Simulation summary

r²SCAN+rVV10 gives wurtzite AlN co-doped with Sr (8.33% of cation sites) and Ge (8.33% of cation sites) (no applied stress, one SQS realization with cell contents Al40Sr4Ge4N48) a mean bond length at Al sites of 1.899 Å and a mean bond length at Sr sites of 2.349 Å.